Pca2_1 HfO2 (110) slab in vacuum (8 cation layers), c-axis polarization, substitution of 2 F for one O on both sides of the slab (3 per side, cell area 36 Å²) by r²SCAN+rVV10 (remark: not checked against measurements; it may have no barrier to the lower form; only metastable) → d_1,2 (cation layers numbered from the surface, mean of both surfaces) 1.667 angstrom, d_2,3 (cation layers numbered from the surface, mean of both surfaces) 2.106 angstrom, d_3,4 (cation layers numbered from the surface, mean of both surfaces) 1.567 angstrom, d_4,5 (cation layers numbered from the surface, mean of both surfaces) 2.043 angstrom